1. Q³ α-cristobalite SiO₂(101) surface (4.9 SiOH nm⁻²), band of the bend of OH bonded to Si (the highest in wavenumber of 3 such; 2 modes per cell) at the reacting site after the step Ge-O-H* + HfCl4 → Ge-O-HfCl3* + HCl (earlier: GeCl4 binds at O-H and loses Cl as HCl, then H2O replaces the grafted group's Cl with OH, releasing HCl (three times)), cell covering 1.6 square nanometres: r²SCAN+rVV10 (remark: such values missed their lab check in r2SCAN+rVV10; the product may have lower forms) mean harmonic wavenumber weighted by IR intensity 1043 cm^-1, vibrational wavenumber in the harmonic approximation with hydrogen exchanged for deuterium 801 cm^-1
2. clean InAs(110), reaction PH3(g) → PH2* + H* (dissociative adsorption; PH2 goes to the In atom and H to the As atom) at two bonded surface atoms (bare In and bare As), 1.57 nm² cell: transition-state theory on RPBE//r²SCAN+rVV10 (remark: r2SCAN+rVV10 missed its lab check on barriers) log10 r (r in s⁻¹ per free site), from the gas phase at 1 Torr and 400 °C -6.3, log10 r (r in s⁻¹ per free site), from the gas phase at 1 Torr and 550 °C -4.6, log10 r (r in s⁻¹ per free site), from the gas phase at 1 Torr and 700 °C -3.4
3. [Cd(C₂H₇O₇P₂)(H₂O)₄]⁺ in aqueous solution, octahedral, singlet, ligand bound by 1 alcohol OH and 1 phosphoryl O, protonated at coordinated alcohol O and phosphoryl O ×3; ligand, in any protonation state: 1-hydroxyethane-1,1-diphosphonate: ωB97M-V/SMD//B3LYP-D4 with no outer waters HOMO energy -10.220 eV, lowest unoccupied MO energy (orbital may be spatially diffuse) 0.305 eV, solvation free energy (continuum model) -435.3 kJ/mol, total dipole moment (COM origin) 24.61 D
4. pristine (0001) facet of β-phase Si₃N₄, F atom (in C2F2; bonded to C; F-C 1.34 Å) of reacted hexafluorobutadiene (split into C2F3 (on N and Si), C2F2 (on N and Si) and F (on Si)), θ = 0.67 nm⁻²: r²SCAN+rVV10 (remark: the surface is metastable, as it has a lower form; other products may be lower) Δz above the uppermost heavy atom of the adsorbate-free surface 1.9 Å
5. aqueous oxidation of the Si-P bond of Si(OH)3-PH2 (a cluster model of phosphorus-doped silicon) by H2O2, 3 further explicit waters, etchant at 1 mol/L, a second alternative to the lowest path found, multistep oxidation: ωB97M-V/C-PCM//B3LYP-D4 (remark: this method missed its lab check; probably too high, as this functional overestimates saddles with a long O-O bond) Gibbs free energy barrier at 25 °C (largest rise from the reactants or any preceding minimum) 117.4 kJ/mol
6. freestanding Hf₀.₅Zr₀.₅O₂ membrane with (-111) faces and 6 cation layers, derived from the monoclinic P21/c polymorph, alternating Hf and Zr planes, bare slab, 2 Nd replacing Hf plus 1 O vacancy per 44 Å² in-plane cell, dopants one cation layer below the surface: PBEsol on r²SCAN+rVV10 geometries (remark: not checked against measurements; includes a move of the O vacancy to the surface) Nd substitution energy, hexagonal Nd₂O₃ consumed and monoclinic HfO₂ produced 0.334 eV per Nd, change in the vacuum level difference across the slab relative to the undoped slab (surface closer to the dopants minus surface farther away) -0.17 eV
7. amorphous hydrogenated silicon with 10 at.% hydrogen content (simulated as H₁₂Si₁₀₈), one Kr atom, at one cell's bottleneck, in a ring of 8 Si atoms, centred 2.17 Å from the nearest atom of the undisturbed glass, closest contact Kr to Si 2.82 Å, at the transition state: r²SCAN+rVV10 (remark: a learned potential made the glass; bonds of the glass change; a lower path may be missing) ω_harm of the guest (highest mode, fixed host) 180 cm^-1, 2nd highest guest harmonic frequency in the frozen-host approximation 180 cm^-1
8. wurtzite AlN (P63mc), Be on Al's site next to Ti on Al's site, charge -1, spin 1/2, about Cs symmetry, nucleus: N with 1 Be at 1.83 Å, 2 Al at 1.85 Å and 1 Ti at 1.91 Å, 1.91 Å from the atom with the most spin: DD-PBE0 on HSE06 geometries ¹⁴N Fermi contact hyperfine constant -3.21 MHz, ¹⁴N anisotropic hyperfine constant b (A∥ = a + 2b) 0.23 MHz, quadrupolar coupling constant C_Q for nitrogen-14 -1.13 MHz, Voronoi spin population of the atom -0.012 electrons
9. gaseous SnI3, name: tin triiodide: binary-encounter-Bethe (BEB) theory on Hartree-Fock orbitals with an ωB97M-V threshold (remark: this method missed its lab check) maximum total EI cross section 19.3 Å²
10. the reaction N2H4* + Br* → NH2NH* + HBr* on Hf/N-terminated HfN(100): harmonic transition-state theory on optB88-vdW//rev-vdW-DF2 (remark: the same calculation in rev-vdW-DF2 missed its lab check on barriers; freeing the products takes more than this barrier; the path's real top is probably higher; probably too high; only an estimate, as no saddle converged; a reactant or product has no intact minimum) lg(k_f/s⁻¹) at 200 °C, site-normalised, unit coverages -1.3, lg(k_f/s⁻¹) at 300 °C, site-normalised, unit coverages 1.5, lg(k_f/s⁻¹) at 400 °C, site-normalised, unit coverages 3.4
11. an O vacancy with added H near the interface of amorphous SiO2 on amorphous InGaZnO4 (model 2), 1.2 Å into the amorphous InGaZnO4 from interface 1: HSE06 (remark: one site in one model; the defect moves or rebonds away from this site; a lower state of another sort isn't counted; an unsure charge correction; a lower structure may be missing; the passivant doesn't stay bonded at the defect; its depth differs with its charge; not checked against measurements) defect passivation energy, H₂ molecule reference, mid-gap Fermi level of amorphous InGaZnO₄ (negative = energy released) -1.57 eV
12. monoclinic ZrO2(010) between TiN(001) electrodes with 5.5 more O per nm², O atom (bonded to 2 Ti at 1.94 to 2.07 Å and 1 Zr at 2.01 Å; 2.7 Å from the defect's centre; 1.7 Å into the monoclinic ZrO2(010) from the electrode's outer plane) at F on O's site (2.0 Å into the monoclinic ZrO2(010) from the electrode's outer plane) in a stack: r²SCAN ΔSCF (remark: atoms' shifts narrowly missed their lab check; one small model of the interface) O 1s core-level shift (CLS) referenced to the same atom in the defect-free cell 0.12 eV